PBEsol (partly with r2SCAN force constants) + T-matrix and Boltzmann transport predicts that Be on the C site (Be_C) in beta-silicon carbide (neutral defect with 2 unpaired electrons, concentration 1 × 10²⁰ cm⁻³) (remark: the same calculation in r2SCAN missed its lab check; leaves out scattering by the defect's spin or reorientation; may not be converged in the phonon mesh; from a small supercell, whose images affect the defect strongly) has a lattice thermal conductivity at 200 K of 177 W/(m K), a lattice thermal conductivity at 400 K of 117 W/(m K) and a lattice thermal conductivity at 600 K of 88.9 W/(m K).